HSE06 hybrid DFT gives interstitial O in Al7BN8 (space group Cm) (an ordered alloy) (remark: the guest may have taken a host atom's site) a distance from the O atom to its nearest neighbour, Al (charge +2) of 1.77 Å, a distance from the O atom to its nearest neighbour, Al (charge +1) of 1.79 Å and a distance from the O atom to its nearest neighbour, Al (charge 0) of 1.80 Å.
DD-RSH-CAM predicts that an O substitutional on As in CuAu-ordered Ga₀.₅Al₀.₅As (space group P4̄m2, tetragonal) (ordered alloy) has a distance from the O atom to its nearest neighbour, Al (charge +1) of 1.74 Å, a displacement of the O atom from the lattice site (charge +1) of 0.67 Å, a distance from the O atom to its nearest neighbour, Al (charge -1) of 1.72 Å and a displacement of the O atom from the lattice site (charge -1) of 1.08 Å.
r2SCAN+rVV10 predicts that an O substitutional on Sb in aluminum antimonide (AlSb) has a distance from the O atom to its nearest neighbour, Al (charge 0) of 1.92 Å, a displacement of the O atom from the lattice site (charge 0) of 0.68 Å, a distance from the O atom to its nearest neighbour, Al (charge -1) of 1.88 Å and a displacement of the O atom from the lattice site (charge -1) of 0.87 Å.